{"formula": "the reaction Zn(C2H5)* + MoO2F2* → Zn(C2H5)F* + MoO2F* on Mo(110)", "xc": "harmonic transition-state theory on optB88-vdW//rev-vdW-DF2", "remark": "the same calculation in rev-vdW-DF2 missed its lab check on barriers; only an estimate, as no saddle converged", "log10 of the forward rate constant in s⁻¹ (200 °C, per site at unit coverages)": 8.6, "log10 of the forward rate constant in s⁻¹ (300 °C, per site at unit coverages)": 9.4, "log10 of the forward rate constant in s⁻¹ (400 °C, per site at unit coverages)": 10.0, "log10 of the backward rate constant in s⁻¹ (300 °C, per site at unit coverages)": 11.4}
{"formula": "HfI₄ + HCl → HfClI₃ + HI (gas-phase protonolysis)", "xc": "CCSD(T)//ωB97X-D3(BJ)", "remark": "the same calculation in ωB97M-V missed its lab check on transition metals' reaction enthalpies", "reaction enthalpy at 298 K [kJ/mol]": -9.9}
{"formula": "monoclinic ZrO₂(-111), hydroxylated (4.5 bridging OH per nm²)", "case": "reaction O-H* + Ru(EtCp)2 → O-Ru(EtCp)* + EtCpH (Ru(EtCp)2 = bis(ethylcyclopentadienyl)ruthenium) at a full inhibitor layer of acetylacetone (enol) (bound by Hacac + OH* → C5H7O2* + H2O; 3.0 per nm²), less one molecule per cell,, surface cell area 1.33 nm², p = 10 Pa", "xc": "transition-state theory on r²SCAN+rVV10", "remark": "not checked against measurements; no saddle was found; the products lie above the transition state; the reference layer relaxed to a lower form; with estimated vibrations", "log10 of the net rate per site in s⁻¹, ignoring competing reactions (150 °C)": -16.4, "log10 of the net rate per site in s⁻¹, ignoring competing reactions (250 °C)": -13.6, "log10 of the net rate per site in s⁻¹, ignoring competing reactions (350 °C)": -11.6}
{"formula": "NH₂- and NH-covered beta-phase Si₃N₄(0001) (6.0 and 6.0 per nm², respectively)", "case": "surface N atom (bonded to 2 H and Si, and to Al of the adsorbate; donating an H bond to N; level with the adsorbate-free surface's top heavy atom; one of 2 alike) beside the adsorbed product of the step N-AlMe2* + NH3 → N-AlMe(NH2)* + CH4 (earlier: AlMe3 monomer binds at N-H and loses Me as CH4), surface concentration Γ = 0.67 nm⁻²", "xc": "PBEsol ΔSCF on r²SCAN+rVV10 geometries", "remark": "its lab check passed, but had no case like this; the product may have lower forms", "core-level N 1s binding energy (from the vacuum level of the adsorbate-free surface, calibrated to one measured line) [eV]": 402.82, "core-level N 1s binding-energy shift (relative to the substrate's own line) [eV]": 2.27}
{"formula": "SiO₂ (amorphous, 4.1 surface OH per nm²)", "case": "Si atom (in C6H16NSi; bonded to N and 2 C, and to O of the surface) of the adsorbed product of the step O-H* + SiMe3(NEt2) → O-SiMe2(NEt2)* + CH4, surface concentration Γ = 0.69 nm⁻²", "xc": "HSE06 ΔSCF on r²SCAN+rVV10 geometries", "remark": "not checked against measurements; one small patch, and a learned potential made the glass; the surface is metastable, as it has a lower form; the product may have lower forms", "core-level Si 2p3/2 binding-energy shift (relative to Si bonded to N and 3 C in gaseous SiMe3(NEt2)) [eV]": 1.21}
{"formula": "clean (0001) facet of Ru", "case": "bis(ethylcyclopentadienyl)ruthenium adsorbed on a full inhibitor layer of pyridine (bound by pyridine → pyridine*; 2.5 per nm²), less one molecule per cell,, 1.57 nm² supercell", "xc": "r²SCAN+rVV10", "remark": "not checked against measurements", "molecular adsorption energy (negative if bound) [eV]": -1.27}
{"formula": "amorphous Al2O3 with 7.2 OH per nm²", "case": "reaction Ru(tmm)(CO)3 → Ru(tmm)(CO)2* + CO (Ru(tmm)(CO)3 = tricarbonyl(trimethylenemethane)ruthenium) at a full inhibitor layer of butylphosphonic acid (bound by BuPO3H2 + OH* → PC4H10O3* + H2O; 5.4 per nm²), 1.11 nm² cell, gas at 10 Pa", "xc": "transition-state theory on optB88-vdW//r²SCAN+rVV10", "remark": "not checked against measurements; a structure isn't fully relaxed; a surface atom is drawn up, over an unknown barrier; from a constrained structure, not a true saddle; one patch of a glass that a learned potential made; the final products' energy is unknown; the reference layer relaxed to a lower form; the slab has a lower form; with estimated vibrations", "log10 of the net rate per site in s⁻¹, ignoring competing reactions (150 °C)": -180.4, "log10 of the net rate per site in s⁻¹, ignoring competing reactions (250 °C)": -146.0, "log10 of the net rate per site in s⁻¹, ignoring competing reactions (350 °C)": -122.6}
{"formula": "P63mc phase of GaN incorporating 1.2×10²¹ Se atoms per cm³ in place of 2.78% of its N atoms", "case": "neutral dopants arranged periodically, fixed undoped r2SCAN cell, without spin-orbit interaction", "xc": "r²SCAN", "remark": "not checked against measurements", "number of free electrons per dopant": 1}
{"formula": "HfCl₄ on unpassivated AlN(10-10)", "case": "1.08 intact molecules per nm²", "xc": "rev-vdW-DF2//r²SCAN+rVV10", "remark": "not checked against measurements", "adsorption energy (negative if bound) [eV]": -4.70}
{"formula": "Mo/o-Hf₀.₅Zr₀.₅O₂/Mo stack in short circuit ((001)-oriented Pca2_1 film, (110)-oriented metal)", "case": "8 cation planes thick, ordered alloy, bcc Mo strained to fit the film, abrupt single-domain model, polarization counted from cubic fluorite, with 1/2 O removed for each outermost cation at its top interface, polarized away from the top interface", "xc": "TASK on r²SCAN+rVV10 geometries", "remark": "the same calculation in HSE06 missed its lab check", "electron barrier (interface that the polarization points away from) [eV]": 1.78, "electron barrier (interface that the polarization points toward) [eV]": 1.77, "hole barrier (interface that the polarization points away from) [eV]": 3.57, "hole barrier (interface that the polarization points toward) [eV]": 3.58}
{"formula": "AlN (wurtzite), Ca content 16.7% and Hf content 16.7% of cation sites", "case": "cell and ions relaxed to zero stress, one Al₃₂Ca₈Hf₈N₄₈ SQS cell, single ferroelectric domain", "xc": "PBEsol", "remark": "not checked against measurements", "elastic constant C11 [GPa]": 259, "elastic constant C12 [GPa]": 129, "elastic constant C13 [GPa]": 114, "elastic constant C33 [GPa]": 205, "elastic constant C44 [GPa]": 77}
{"formula": "one Ni atom on free-standing pristine monolayer 1T-HfSe2", "xc": "r²SCAN+rVV10", "remark": "this method missed its lab check; may not be converged", "energy relative to the free atom (at the transition state for passing through) [eV]": -2.21, "energy relative to bulk Ni (at the transition state for passing through) [eV]": 2.64}
{"formula": "CHCCHO* on Co(0001)", "xc": "RPBE//rev-vdW-DF2", "remark": "the same calculation in rev-vdW-DF2 missed its lab check on binding energies", "harmonic free energy of adsorption at 10 Pa (200 °C) [eV]": -0.53, "harmonic free energy of adsorption at 10 Pa (300 °C) [eV]": -0.23, "harmonic free energy of adsorption at 10 Pa (400 °C) [eV]": 0.07}
{"formula": "aqueous [Co(C6H5O2)(H2O)4]⁺", "case": "octahedral, quartet, ligand bound by 1 phenolic O and 1 phenolic OH, protonated at coordinated phenolic O; ligand, in any protonation state: catecholate", "xc": "B3LYP-D4/C-PCM with no outer waters", "O-H bond length of the most positive H [Å]": 0.971, "zero-point energy [kJ/mol]": 514.0, "coordination number of Co": 6}
{"formula": "the reaction Ta(HF)NF3* → TaNF3* + HF* on N-terminated ε-TaN(10-11)", "xc": "harmonic transition-state theory on optB88-vdW//rev-vdW-DF2", "remark": "the same calculation in rev-vdW-DF2 missed its lab check on barriers; freeing the products takes more than this barrier; only an estimate, as no saddle converged; a reactant or product has no intact minimum; further bonds break past the saddle", "log10 of the forward rate constant in s⁻¹ (200 °C)": 12.6, "log10 of the forward rate constant in s⁻¹ (300 °C)": 12.5, "log10 of the forward rate constant in s⁻¹ (400 °C)": 12.5}
{"formula": "gas-phase dissociative ionization e⁻ + ZrCpCl2 → ZrCl2 + Cp⁺ + 2 e⁻", "xc": "CCSD(T)//ωB97X-D3(BJ)", "remark": "not checked against measurements", "thermochemical threshold energy at 0 K [eV]": 13.30}